Computed values

GGA-PBEsol run on hafnium germanide Hf₂Ge (I4/mcm), Ba_Hf defect, on 1 of 16 sublattice sites finished: DOS within ~0.4 eV of E_F = 0.585 states/eV per atom
GGA-PBEsol run on Pt2SnSb3 (Pm), Pb substituting for Sb (site 3 of 3), 16.7% Pb finished: DOS within ~0.4 eV of E_F = 0.311 states/eV per atom
GGA-PBEsol run on iron oxide Fe₁₀O₁₁ (P-1) (remark: not the ground state) finished: DOS within ~0.4 eV of E_F = 0.715 states/eV per atom, spin polarisation in the vicinity of the Fermi level = -60.64 %, largest local spin magnetic moment μ_spin = 3.639 μ_B
WC run on Mn-Ir compound MnIr₃ (P6₃/mmc) (remark: not the ground state) finished: DOS within ~0.4 eV of E_F = 1.057 states/eV per atom, spin polarisation in the vicinity of the Fermi level = 47.61 %, largest local spin magnetic moment μ_spin = 2.236 μ_B
HSE run on Ta-Rh compound Ta₂Rh₃ (Fdd2), Vac_Rh⁰ defect (site 1 of 2), supercell of 30 atoms finished: DOS within ~0.4 eV of E_F = 0.466 states/eV per atom
GGA-PBEsol run on CaRhZn (C2/m), Ga substituting for Zn, 1 in 12 (remark: doubtful: it relaxed to a cell whose proportions differ from the given one's by over 8%) finished: DOS within ~0.4 eV of E_F = 0.560 states/eV per atom
HSE run on Ti-Pt-Al compound TiPtAl (P6₃/mmc) finished: DOS within ~0.4 eV of E_F = 0.509 states/eV per atom
r²SCAN run on Pu2Pt (Pnma) finished: DOS within ~0.4 eV of E_F = 2.153 states/eV per atom, spin polarisation in the vicinity of the Fermi level = 72.88 %, largest local spin magnetic moment μ_spin = 5.519 μ_B
HSE run on barium scandium niobium oxide Ba₄ScNb₃O₁₂ (Im-3m), Vac_Ba⁰ defect, supercell of 40 atoms finished: DOS within ~0.4 eV of E_F = 0.195 states/eV per atom
r²SCAN run on titanium vanadium nitride Ti₅VN₃ (Cmmm) (remark: doubtful: a missing or small moment may come from starting with too little spin, or none) finished: DOS within ~0.4 eV of E_F = 0.515 states/eV per atom
N12 run on LuY2Fe6Co3 (R-3m) finished: DOS within ~0.4 eV of E_F = 1.109 states/eV per atom, spin polarisation in the vicinity of the Fermi level = -49.36 %, largest local spin magnetic moment μ_spin = 2.217 μ_B
mBEEF run on hafnium nitride Hf₄N₅ (I4/m) finished: DOS within ~0.4 eV of E_F = 0.181 states/eV per atom
HSE run on TiNiAl5 (R3m) finished: DOS within ~0.4 eV of E_F = 0.388 states/eV per atom
HSE run on calcium nickel aluminum silicide Ca₂Ni₃AlSi₄ (P-4m2) finished: DOS within ~0.4 eV of E_F = 0.323 states/eV per atom
GGA-PBEsol run on RuCuO4 (Pnc2) finished: DOS within ~0.4 eV of E_F = 0.582 states/eV per atom
GGA-PBEsol run on Ca-Cu compound CaCu₃ (R-3m), Hf_Ca defect, on 1 of 8 sublattice sites finished: DOS within ~0.4 eV of E_F = 0.425 states/eV per atom
GGA-PBEsol run on CaPd2P2 (P2/m), Ba substituting for Ca, 1 in 6 finished: DOS within ~0.4 eV of E_F = 0.363 states/eV per atom
r2SCAN+SOC run on W3MoSi8 (P4/mmm) finished: DOS within ~0.4 eV of E_F = 0.103 states/eV per atom
DFT-LDA run on nickel chromium germanide Ni₂₄CrGe₁₁ (P-62m) finished: DOS within ~0.4 eV of E_F = 0.663 states/eV per atom, spin polarisation in the vicinity of the Fermi level = 12.43 %, largest local spin magnetic moment μ_spin = 2.378 μ_B
r²SCAN run on 6R-tantalum diselenide, Pt_Ta defect (site 1 of 2), on 1 of 8 sublattice sites finished: DOS within ~0.4 eV of E_F = 0.497 states/eV per atom
MN12-L run on PtPS (P2₁3) finished: DOS within ~0.4 eV of E_F = 0.460 states/eV per atom
HSE run on In6Sn (R-3), Pb substituting for Sn, 1 in 5 (remark: doubtful) finished: DOS within ~0.4 eV of E_F = 0.471 states/eV per atom
DFT-LDA run on Sc-Zr-Ti-Al compound ScZrTiAl (P4/nmm), Zr_Ti⁰ defect, supercell of 32 atoms finished: DOS within ~0.4 eV of E_F = 1.035 states/eV per atom
GGA-PBEsol run on W-Ni-Ru compound WNi₃Ru (Cm) finished: DOS within ~0.4 eV of E_F = 1.216 states/eV per atom, formation energy referenced to the I4/m phases of WNi₄ and WRu₄ = 59.12 meV atom⁻¹
r²SCAN run on Rh-Pt compound Rh₈Pt₃ (C2/m), Au_Rh defect (site 1 of 4), on 1 of 24 sublattice sites finished: DOS within ~0.4 eV of E_F = 1.469 states/eV per atom
v2-sregTM run on MgB (R-3m), neutral B vacancy, 52-atom cell finished: DOS within ~0.4 eV of E_F = 0.199 states/eV per atom
DFT-LDA run on zirconium aluminum arsenide Zr₄AlAs (P4/mcc) finished: DOS within ~0.4 eV of E_F = 0.685 states/eV per atom
PBEsol+U run on corundum-type titanium(III) oxide (R-3c), Cr_Ti defect, 25% Cr doping (remark: doubtful: the cells may be in different spin or electronic states, so their differences needn't come from the stated change) finished: DOS within ~0.4 eV of E_F = 0.221 states/eV per atom
GGA-PBEsol run on Li-Tl compound Li₃Tl (Fm-3m) finished: DOS within ~0.4 eV of E_F = 0.387 states/eV per atom
HSEsol run on zirconium nickel germanide ZrNi₆Ge₆ (P-31m), Al_Ge defect (site 2 of 3), on 1 of 18 sublattice sites finished: DOS within ~0.4 eV of E_F = 0.432 states/eV per atom
r2SCAN+D3(BJ) run on NbW₃S₆Se₂ (P3m1), P_Se defect (site 2 of 2), on 1 of 8 sublattice sites finished: DOS within ~0.4 eV of E_F = 0.282 states/eV per atom
r2SCAN+SOC run on Ti-Fe-In compound Ti₆FeIn₂ (P-62m), Zr_Ti defect (13-fold site), on 1 of 18 sublattice sites finished: DOS within ~0.4 eV of E_F = 1.098 states/eV per atom